Calculations on F₂ adsorbate on NH₂/NH-terminated β-Si₃N₄(0001) (6.0 NH₂ nm⁻², 6.0 NH nm⁻²) (coverage 0.67 per nm², reacted: split into NH2F (with NH2 from the surface, unbound) and F (on Si), 1 F-F bond opened) with r²SCAN+rVV10 yield a minimum F-Si distance between adsorbate F and surface Si of 1.61 Å, a minimum F-N distance between adsorbate F and surface N of 1.45 Å and a d_min(H···F) for N-H···F hydrogen bonds donated by the surface of 2.09 Å.